DFT results

compound & space group & functional & electron mean free path λ (300 K) [nm] \\
\hline
tetragonal BaNb$_{7}$O$_{9}$ & P4/mmm, No. 123 & phonons alone in PBEsol, at 300 K & 8.2 \\